Calculated properties

Ag4Al (R-3m) by MACE-MPA-0 (machine-learned potential) -> ΔHf -0.02 eV/atom
Al₄Sb₃As (P-43m, #215) by r²SCAN+D3(BJ) -> ΔHf -0.29 eV/atom
aluminum gallium nitride Al₃GaN₄ (P3m1, #156) by r2SCAN (remark: doubtful: it includes the strain energy of another functional's geometry) -> ΔHf -1.35 eV/atom
orthorhombic BaCl₂ by LDA (remark: doubtful: it includes the strain energy of another functional's geometry) -> ΔHf -2.78 eV/atom [experimental value: formation enthalpy = -205.6 kcal/mol (298 K)]
tungsten molybdenum selenide WMoSe₄ (C2/m, #12), atomically thin sheet, 1 layer by MACE-MPA-0 (machine-learned potential) (remark: doubtful: it includes the strain energy of another functional's geometry) -> ΔHf -0.63 eV/atom
ZnMgHg₂Cd₆Se₁₀ (P1, #1) by PET-OMat-S (machine-learned potential) -> ΔHf -0.60 eV/atom
TaNbW2Mo2 (Amm2) by PBEsol -> ΔHf -0.08 eV/atom
AlGa3PSb3 (Pm) by PET-OMAD-S (machine-learned potential) -> ΔHf -0.15 eV/atom
Zr₃SeS₅, atomically thin sheet by PET-OMAD-S (machine-learned potential) -> ΔHf -1.53 eV/atom
lead zirconium titanium oxide Pb₃Zr₂TiO₉ (P3m1, #156) by MACE-MPA-0+D3(BJ) (machine-learned potential) -> ΔHf -2.59 eV/atom
ZnCd₂SeTe₂ (Imm2, #44) by LDA (remark: doubtful: it includes the strain energy of another functional's geometry) -> ΔHf -0.40 eV/atom
zirconium tantalum carbide ZrTa₃C₄ (P2₁/m, #11) by MACE-MPA-0 (machine-learned potential) -> ΔHf -0.74 eV/atom